Simulation summary

Calculations on the (100) surface of rutile VO2 (space group P42/mnm) (11.4 Å film) with DFT (PBEsol) yield an E_surf of 0.70 J/m2.
Calculations on the (001) surface of orthorhombic BaI2 (space group Pnma) (10.8 Å film) with DFT (PBE) yield an E_surf of 0.05 J/m2.
With MS2, we obtain for the (001) surface of scheelite-type calcium molybdenum oxide (8.7 Å film) (remark: doubtful: it includes the strain energy of another functional's geometry) an E_surf of 0.51 J/m2.
Calculations on a phosphorus dopant on a sulfur site (PS) (site 1 of 2) in Ge₆S₂SeTe₃ (space group P1) (1 in 4) with DFT (PBEsol) yield a ΔE_sub of 0.75 eV.
With PET-OMat-S (machine-learned potential), we obtain for a neutral missing barium atom (VBa) in BiBa₂Sb₂ (space group C2/m) (25-atom cell, from the pure elements) an E_f of 2.92 eV.
With HSE06@PBE, we obtain for 2H-SiC (space group P63mc) a calculated direct band gap of 5.080 eV. Measurements on SiC (cubic, F-43m) find a smallest direct gap of 6.0 eV (300 K).
Calculations on the (112̄0) surface of CoRh (space group R3̄m) (7.8 Å film) with DFT (PBE) yield a vacuum work function of 4.04 eV.
With PET-MAD-S 1.6 (machine-learned potential), we obtain for the (11-20) surface of Cd2SSe (space group P3m1) (4.2 Å film) an E_surf of 0.33 J/m2.
Calculations on neutral copper at an interstitial site (Cuᵢ) in α-NaFeO2-type potassium bismuth disulfide (28-atom cell, from the pure elements) with rev-vdW-DF2 (remark: doubtful: it includes the strain energy of another functional's geometry) yield an E_f of 1.76 eV.
With DFT (PBE), we obtain for W substituting for Nb in Hf2NbN3 (space group P-3m1) (1 in 4) a ΔE_sub of 2.43 eV.
With PBEsol+SOC, we obtain for a (101) surface slab of quicksilver (Hg) (about 12 Å thick, with Zn for the outermost Hg) an electronic density of states near the Fermi level (within about 0.2 eV) of 0.269 states/eV per atom.
With DFT (PBE), we obtain for the (101̄0) surface of Ti₂HfN₃ (space group P3̄m1) (8.0 Å film) an electronic density of states near the Fermi level (within about 0.2 eV) of 0.508 states/eV per atom.
Calculations on the (110) surface of SrAg2 (space group Imma) (10.1 Å film) with MACE-MPA-0 (machine-learned potential) yield an E_surf of 0.64 J/m2.
With r²SCAN+D3(BJ), we obtain for a 2D sheet of In₂TeSe (space group R3m) (1 layer) a calculated direct band gap of 1.578 eV.
Calculations on an antimony dopant on a sulfur site (SbS) in Pt₃S₂Se₄ (space group C2/m) (1 in 6) with PET-OMat-S (machine-learned potential) (remark: doubtful: it includes the strain energy of another functional's geometry) yield a ΔE_sub of 0.08 eV.
With r2SCAN meta-GGA, we obtain for Ni₂Lu Laves phase an electronic density of states near the Fermi level (within about 0.4 eV) of 0.685 states/eV per atom.